Na2O9Sn4 (space group #165); r²SCAN; calculated density: 5.97 g/cc; energy above the convex hull of competing phases: 65 meV per atom; cohesive energy E_c: 4.54 eV atom⁻¹
LaNi2GeAs (space group I4mm); r²SCAN; calculated density: 7.79 g/cc; energy above the convex hull of competing phases: 70 meV per atom; cohesive energy E_c: 4.81 eV atom⁻¹; Fermi-level density of states: 0.48 per eV per atom
Rb2AlF5 (space group P4/mmm); r²SCAN; calculated density: 3.37 g/cc; energy above the convex hull of competing phases: -7 meV per atom; cohesive energy E_c: 4.70 eV atom⁻¹
Cd6Nd (space group #123); r²SCAN; calculated density: 7.87 g/cc; energy above the convex hull of competing phases: 59 meV per atom; Fermi-level density of states: 0.58 per eV per atom
IrRbSi (space group #129); optB86b-vdW; calculated density: 6.77 g/cc; energy above the convex hull of competing phases: 51 meV per atom; Fermi-level density of states: 0.15 per eV per atom
Sr4PtO6 (space group R-3c); r2SCAN+rVV10; calculated density: 6.60 g/cc; energy above the convex hull of competing phases: -83 meV per atom; cohesive energy E_c: 5.37 eV atom⁻¹
CeO3Rb2 (space group #12); r²SCAN; calculated density: 5.18 g/cc; energy above the convex hull of competing phases: -80 meV per atom; cohesive energy E_c: 4.90 eV atom⁻¹; vs lab value: CeO3Rb2 (high-temperature, α-NaFeO2 type, R-3m): density 4.94 g/cm³ (powder)
Li4Ni3O16Sb2Ti3 (space group #1); r2SCAN+U; calculated density: 4.84 g/cc
Cs2NaHoCl6 (space group Fm-3m); r2SCAN+rVV10; calculated density: 3.71 g/cc; energy above the convex hull of competing phases: -30 meV per atom
HoMn2Ge2 (space group I4/mmm); r²SCAN; calculated density: 7.80 g/cc; energy above the convex hull of competing phases: -63 meV per atom; Fermi-level density of states: 0.50 per eV per atom
SrLa4Te5 (space group I4/m); r2SCAN+rVV10; calculated density: 6.23 g/cc; energy above the convex hull of competing phases: 23 meV per atom; cohesive energy E_c: 5.00 eV atom⁻¹; Fermi-level density of states: 0.55 per eV per atom
Pd3Ag5 (space group R-3m); rev-vdW-DF2; calculated density: 10.96 g/cc; energy above the convex hull of competing phases: 3 meV per atom; Fermi-level density of states: 0.38 per eV per atom
Co2InY (space group #51); r²SCAN; calculated density: 7.36 g/cc; energy above the convex hull of competing phases: 21 meV per atom; cohesive energy E_c: 4.28 eV atom⁻¹; Fermi-level density of states: 0.55 per eV per atom
HO2Y (space group #11); r²SCAN; calculated density: 4.58 g/cc; energy above the convex hull of competing phases: -24 meV per atom; cohesive energy E_c: 5.89 eV atom⁻¹
Ni7Ge (space group Fm-3m); PBEsol; calculated density: 9.41 g/cc; energy above the convex hull of competing phases: 21 meV per atom; Fermi-level density of states: 1.38 per eV per atom
MnNiSi (space group #194); r²SCAN; calculated density: 6.59 g/cc; energy above the convex hull of competing phases: 71 meV per atom; cohesive energy E_c: 4.64 eV atom⁻¹; Fermi-level density of states: 0.46 per eV per atom
CdLi2S4Sn (space group #31); r2SCAN+rVV10; calculated density: 3.45 g/cc; energy above the convex hull of competing phases: -11 meV per atom; cohesive energy E_c: 3.54 eV atom⁻¹
C4Ta3Ti (space group #221); r²SCAN; calculated density: 12.17 g/cc; energy above the convex hull of competing phases: 1 meV per atom; cohesive energy E_c: 8.19 eV atom⁻¹; Fermi-level density of states: 0.29 per eV per atom
InGaBi2 (space group P-4m2); r2SCAN+rVV10; calculated density: 8.70 g/cc; energy above the convex hull of competing phases: 66 meV per atom; cohesive energy E_c: 2.65 eV atom⁻¹; Fermi-level density of states: 0.26 per eV per atom
La4O12Ti3 (space group #148); r²SCAN; calculated density: 6.32 g/cc; energy above the convex hull of competing phases: 9 meV per atom; cohesive energy E_c: 7.01 eV atom⁻¹
As4Rb2SiZn3 (space group #21); r2SCAN+rVV10; calculated density: 4.85 g/cc; energy above the convex hull of competing phases: -4 meV per atom; cohesive energy E_c: 2.83 eV atom⁻¹
N2TmZr (space group #166); r²SCAN; calculated density: 9.41 g/cc; energy above the convex hull of competing phases: -2 meV per atom; Fermi-level density of states: 0.23 per eV per atom
CoRu3Y2 (space group #166); r²SCAN; calculated density: 8.72 g/cc; energy above the convex hull of competing phases: 12 meV per atom; cohesive energy E_c: 5.57 eV atom⁻¹; Fermi-level density of states: 0.66 per eV per atom
NbVO5 (space group P4/n); r2SCAN+U+rVV10; calculated density: 4.16 g/cc; energy above the convex hull of competing phases: -18 meV per atom